Computed values

Calculations on a recoil event initiated on the silicon sublattice of silicon dioxide (α-quartz phase, primary knock-on atom with 4 bonds to O, 180 atoms, T = 0 K, initial velocity along [-0.41 0.18 0.24 -1] at 51° to one of its bond vectors, aimed 1.2 Å off the O atom 1.1 Å ahead) with r²SCAN molecular dynamics yield a farthest excursion of the struck atom (after a recoil of 11.9 eV) of 1.68 Å, a farthest excursion of the struck atom (after a recoil of 14.3 eV) of 1.76 Å, a farthest excursion of the struck atom (after a recoil of 17.2 eV) of 1.92 Å, a farthest excursion of the struck atom (after a recoil of 20.6 eV) of 2.12 Å, a farthest excursion of the struck atom (after a recoil of 24.8 eV) of 2.39 Å and a farthest excursion of the struck atom (after a recoil of 29.7 eV) of 3.22 Å.
With r2SCAN, we obtain for P at the coherent interface of Ir(111) with Ru(0001) (one solute atom per 0.77 nm², matched at 1:1 surface cells, rotated by 0°, Ru strained by 0.5% and 0.5%) (remark: not checked against measurements; an idealized interface, with no sites tried inside the Ru; the conductor would break within itself first) a free-surface segregation energy from a substitutional site in bulk Ir (negative if bound) (solute on the Ru fracture surface) of -3.54 eV.